Calculated properties

We ran PBEsol on orthorhombic FeGdGe$_2$ (space group Cmcm) and found that its density of states within about 0.2 eV of the Fermi energy is 0.959 states/eV per atom, its near-E$_F$ spin polarization is -23.07 % and its maximum local spin moment is 6.972 μ_B.
When orthorhombic SnBr$_2$ (space group Pnma) is calculated with rev-vdW-DF2, the volume is 31.0 Å3/atom.